Computed values

Within r2SCAN, MoCo5 in Cmmm (-3% biaxial strain in the (100) plane) is found to have a largest Mo–ligand distance in the first coordination shell of 2.578 Å and a lattice strain Δd/d_0 of the (100) planes of 3.632 %.